DFT results

amorphous ternary oxide containing gallium and zinc in a mole ratio of 1 to 5, Zn atom (bonded to 4 O; 2.44 Å from the defect) (the higher in shift of 2 such) at interstitial H (charge +1; as a hydroxyl; nearest metals Zn at 2.4 Å, Zn at 2.4 Å, Zn at 2.5 Å, Zn at 2.6 Å and Zn at 2.8 Å); r²SCAN (remark: not checked against measurements; a learned potential made the glass; includes a lasting rearrangement of the glass; without the cell's charged background, about 0.2 eV higher per unit of positive charge; with the core hole its sign may differ); initial-state chemical shift of the Zn 1s binding energy from its mean in the defect-free film 0.22 eV; Zn 1s BE shift (initial state only, same atom, defective minus pristine) 0.20 eV
amorphous ternary oxide containing indium and zinc in a mole ratio of 1 to 2, Zn atom (bonded to 5 O; 3.88 Å from the defect) at an O vacancy (charge 0; the missing O was bonded to 4 Zn; nearest metals Zn at 1.4 Å, Zn at 1.6 Å, Zn at 1.7 Å, Zn at 2.3 Å and Zn at 3.1 Å); r²SCAN (remark: not checked against measurements; a learned potential made the glass; with the core hole its sign may differ); initial-state chemical shift of the Zn 1s binding energy from its mean in the defect-free film 0.21 eV; Zn 1s BE shift (initial state only, same atom, defective minus pristine) 0.12 eV
amorphous ternary oxide containing gallium and zinc in a mole ratio of 1 to 2, Zn atom (bonded to 4 O; 2.44 Å from the defect) at interstitial H (charge -1; as a hydroxyl; nearest metals Zn at 2.4 Å, Zn at 2.4 Å, Ga at 2.5 Å, Zn at 2.9 Å and Zn at 3.1 Å); r²SCAN (remark: not checked against measurements; a learned potential made the glass; metals trap two of the electrons, and in HSE06 such forms are almost never as stable as charge +1; includes a lasting rearrangement of the glass; without the cell's charged background, about 0.2 eV higher per unit of positive charge; with the core hole its sign may differ); initial-state chemical shift of the Zn 1s binding energy from its mean in the defect-free film -0.08 eV; Zn 1s BE shift (initial state only, same atom, defective minus pristine) -0.06 eV
amorphous ternary oxide containing indium and zinc in a mole ratio of 2 to 1, Zn atom (bonded to 4 O; 3.77 Å from the defect) at an O vacancy holding one H (charge +1; as H on metal; the missing O was bonded to 4 In; nearest metals In at 2.1 Å, In at 2.2 Å, In at 2.4 Å, In at 2.8 Å and Zn at 3.7 Å); r²SCAN (remark: not checked against measurements; a learned potential made the glass; the structure isn't a minimum in HSE06; without the cell's charged background, about 0.2 eV higher per unit of positive charge; with the core hole its sign may differ); initial-state chemical shift of the Zn 1s binding energy from its mean in the defect-free film -0.22 eV; Zn 1s BE shift (initial state only, same atom, defective minus pristine) -0.03 eV
amorphous ternary oxide containing gallium and zinc in a mole ratio of 1 to 1, Zn atom (bonded to 4 O; 3.37 Å from the defect) at an O vacancy (charge +2; the missing O was bonded to 2 Ga and 2 Zn; nearest metals Ga at 1.8 Å, Ga at 2.0 Å, Zn at 2.1 Å, Zn at 2.6 Å and Zn at 3.4 Å); r²SCAN (remark: not checked against measurements; a learned potential made the glass; without the cell's charged background, about 0.2 eV higher per unit of positive charge; with the core hole its sign may differ); initial-state chemical shift of the Zn 1s binding energy from its mean in the defect-free film 0.21 eV; Zn 1s BE shift (initial state only, same atom, defective minus pristine) 0.12 eV
amorphous ternary oxide containing indium and zinc in a mole ratio of 1 to 3, Zn atom (bonded to 4 O; 2.95 Å from the defect) at an O vacancy (charge +2; the missing O was bonded to 1 In and 4 Zn; nearest metals Zn at 2.0 Å, Zn at 2.1 Å, Zn at 2.3 Å, In at 2.4 Å and Zn at 3.0 Å); r²SCAN (remark: not checked against measurements; a learned potential made the glass; includes a lasting rearrangement of the glass; without the cell's charged background, about 0.2 eV higher per unit of positive charge; with the core hole its sign may differ); initial-state chemical shift of the Zn 1s binding energy from its mean in the defect-free film 0.21 eV; Zn 1s BE shift (initial state only, same atom, defective minus pristine) -0.12 eV
amorphous ternary oxide containing indium and zinc in a mole ratio of 1 to 5, Zn atom (bonded to 4 O; 3.99 Å from the defect) at interstitial H (charge -1; as a hydroxyl; nearest metals Zn at 2.2 Å, Zn at 2.3 Å, Zn at 2.4 Å, Zn at 2.4 Å and Zn at 2.5 Å); r²SCAN (remark: not checked against measurements; a learned potential made the glass; metals trap two of the electrons, and in HSE06 such forms are almost never as stable as charge +1; includes a lasting rearrangement of the glass; without the cell's charged background, about 0.2 eV higher per unit of positive charge; with the core hole its sign may differ); initial-state chemical shift of the Zn 1s binding energy from its mean in the defect-free film 0.17 eV; Zn 1s BE shift (initial state only, same atom, defective minus pristine) -0.31 eV